At the r2SCAN level, fcc Rh(110) under a thin melt-quenched Al2O3 layer (layer of 49 atoms per nm², mean of 2 samples, 123 Å² surface cell) (remark: a learned potential made the layer) shows a mean Rh-Al bond length between added atoms and substrate of 2.86 Å and a mean Rh-O bond length between added atoms and substrate of 2.23 Å.